Computed values

When NiY₂Si [P2₁/m, #11] is calculated with r²SCAN, the reflectance (λ = 450 nm) is 43 %, the reflectance (λ = 550 nm) is 52 %, the reflectance (λ = 633 nm) is 50 % and the reflectance (λ = 650 nm) is 49 %.
We ran r²SCAN on Ga₄Mg₂Sr₃ [C2/m, #12] and found that its reflectance (λ = 450 nm) is 53 %, its reflectance (λ = 550 nm) is 56 %, its reflectance (λ = 633 nm) is 53 % and its reflectance (λ = 650 nm) is 53 %.
When VMo4Si3 [I4/mcm] is calculated with r²SCAN, the reflectance (λ = 450 nm) is 54 %, the reflectance (λ = 550 nm) is 53 %, the reflectance (λ = 633 nm) is 57 % and the reflectance (λ = 650 nm) is 57 %.
When CoCa₂O₄ [Immm, #71] is calculated with r²SCAN+U, the reflectance (λ = 450 nm) is 22 %, the reflectance (λ = 550 nm) is 25 %, the reflectance (λ = 633 nm) is 26 % and the reflectance (λ = 650 nm) is 25 %.
We ran r²SCAN on AlNb₂HfC₂ [P6₃/mmc, #194] and found that its reflectance (λ = 450 nm) is 45 %, its reflectance (λ = 550 nm) is 46 %, its reflectance (λ = 633 nm) is 51 % and its reflectance (λ = 650 nm) is 52 %.
When AlZn₂Ca₂ [C2/m, #12] is calculated with r²SCAN, the reflectance (λ = 450 nm) is 59 %, the reflectance (λ = 550 nm) is 63 %, the reflectance (λ = 633 nm) is 66 % and the reflectance (λ = 650 nm) is 67 %.
We ran r²SCAN on Rh₃Sr₂Sb [P6₃/mmc, #194] and found that its reflectance (λ = 450 nm) is 47 %, its reflectance (λ = 550 nm) is 56 %, its reflectance (λ = 633 nm) is 51 % and its reflectance (λ = 650 nm) is 52 %.
When HfIr3 [Pm-3m] is calculated with r²SCAN, the reflectance (λ = 450 nm) is 43 %, the reflectance (λ = 550 nm) is 47 %, the reflectance (λ = 633 nm) is 53 % and the reflectance (λ = 650 nm) is 52 %.
When IrRuYGe₂ [I4̄m2, #119] is calculated with r²SCAN, the reflectance (λ = 450 nm) is 40 %, the reflectance (λ = 550 nm) is 45 %, the reflectance (λ = 633 nm) is 46 % and the reflectance (λ = 650 nm) is 46 %.
When Zn₄Y₃Si₂ [C2/m, #12] is calculated with r²SCAN, the reflectance (λ = 450 nm) is 44 %, the reflectance (λ = 550 nm) is 43 %, the reflectance (λ = 633 nm) is 51 % and the reflectance (λ = 650 nm) is 53 %.
When Ni₃MoCa₂P₄ [P4̄m2, #115] is calculated with r²SCAN, the reflectance (λ = 450 nm) is 45 %, the reflectance (λ = 550 nm) is 48 %, the reflectance (λ = 633 nm) is 54 % and the reflectance (λ = 650 nm) is 54 %.
We ran r²SCAN on IrNiMg₂ [Fm3̄m, #225] and found that its reflectance (λ = 450 nm) is 55 %, its reflectance (λ = 550 nm) is 59 %, its reflectance (λ = 633 nm) is 66 % and its reflectance (λ = 650 nm) is 67 %.